Computed values

BaRu2Ge2 [Fddd], (010) surface, 7.9 Å film by DFT-r2SCAN -> mean distance to the nearest neighbour 2.579 Å, distance between the film's outermost nuclei 6.479 Å, shortest distance between two atoms 2.353 Å
ScSbSe, (110) thin film, about 11 Å thick (on the ordered crystal's own axes) by DFT-PBEsol -> lattice constant a 5.356 Å, lattice constant b 9.700 Å, mean distance to the nearest neighbour 2.703 Å, height between the outermost atoms 8.202 Å